Calculated properties

ordered Ga₀.₂Al₀.₈P in I4̄, (100) facet, 4.4 Å thick layer | PBEsol+D3(BJ) (remark: doubtful: it includes the strain energy of another functional's geometry) | specific surface energy 1.44 J/m2
ordered TiSi₀.₅Ge₀.₅ in C2/m, (010) facet, 5.5 Å thick layer | DFT-PBE (remark: doubtful: it includes the strain energy of another functional's geometry) | specific surface energy 1.53 J/m2
alpha-quartz germanium dioxide in P3₂21, (0001) facet, 9.5 Å thick layer | SevenNet-0+D3(BJ) (machine-learned potential) | specific surface energy 0.90 J/m2
N₄Ta₃W in Imm2, (100) facet, 5.8 Å thick layer | DFT (r2SCAN) | specific surface energy 2.94 J/m2
zinc-blende gallium arsenide, (110) facet, 10.0 Å thick layer | PET-MAD-S 1.6+D3(BJ) (machine-learned potential) | specific surface energy 0.83 J/m2; vs expt.: surface energy 0.76 J/m² (single crystal, (110) face, double cantilever beam)
Ga5AsSb4 in Imm2, (100) surface, 4.3 Å film | WC (remark: doubtful: it includes the strain energy of another functional's geometry) | specific surface energy 0.48 J/m2
tetragonal SrHfO3 in I4/mcm, (100) surface, 11.6 Å film | DFT-PBE | specific surface energy 1.16 J/m2
rock-salt lead selenide in Fm3̄m, (001) facet, 12.3 Å thick layer | DFT-PBE (remark: doubtful: it includes the strain energy of another functional's geometry) | specific surface energy 0.16 J/m2
B1 lanthanum phosphide, (001) facet, 9.1 Å thick layer | DFT-PBE | specific surface energy 0.60 J/m2
ScAlN2 in R-3m, (10-10) surface, 3.5 Å film | PET-OMat-S (machine-learned potential) | specific surface energy 2.01 J/m2
antifluorite magnesium stannide in Fm3̄m, (110) facet, 14.3 Å thick layer | PBE+D3(BJ) (remark: doubtful: it includes the strain energy of another functional's geometry) | specific surface energy 0.82 J/m2
As₂Ga₂InP in P3m1, (112̄0) facet, 10.3 Å thick layer | DFT (r2SCAN) | specific surface energy 0.61 J/m2
alpha-quartz silica in P3₂21, (0001) facet, 5.5 Å thick layer | PET-OMat-S (machine-learned potential) | specific surface energy 2.23 J/m2; vs expt.: SiO2 (quartz, P3121): mean surface energy 0.78 J/m² (powder)
Al₄CoRu in R3̄m, (112̄0) facet, 4.1 Å thick layer | PET-OMat-S (machine-learned potential) | specific surface energy 1.38 J/m2
MoNbW in Fmm2, (010) facet, 9.0 Å thick layer | MACE-MPA-0 (machine-learned potential) | specific surface energy 2.79 J/m2
ordered InP₀.₄Sb₀.₆ in Imm2, (100) facet, 6.6 Å thick layer | DFT (r2SCAN) | specific surface energy 0.54 J/m2
MoTaW₃ in Fmm2, (010) facet, 4.5 Å thick layer | PET-OMat-S (machine-learned potential) | specific surface energy 2.83 J/m2
MnP-type nickel monosilicide, (001) facet, 11.0 Å thick layer | optB88-vdW (remark: doubtful: it includes the strain energy of another functional's geometry) | specific surface energy 2.00 J/m2
GeSiCSn in P3m1, (11-20) surface, 7.4 Å film | DFT-PBE | specific surface energy 0.81 J/m2
magnesium metasilicate in C2/m, (001) facet, 11.0 Å thick layer | SevenNet-0 (machine-learned potential) | specific surface energy 1.44 J/m2
Zr3N2 in R-3c, (0001) surface, 10.5 Å film | DFT-PBE | specific surface energy 2.36 J/m2
tellurium in Pm3̄m, (001) facet, 16.0 Å thick layer | DFT-PBEsol (remark: doubtful: it includes the strain energy of another functional's geometry) | specific surface energy 0.32 J/m2
Cd₂F₆Hg in Immm, (100) facet, 3.8 Å thick layer | PBE+D3 (remark: doubtful: it includes the strain energy of another functional's geometry) | specific surface energy 0.75 J/m2
AlAsGa₂P₂ in P3m1, (112̄0) facet, 3.9 Å thick layer | SevenNet-l3i5 (machine-learned potential) | specific surface energy 0.59 J/m2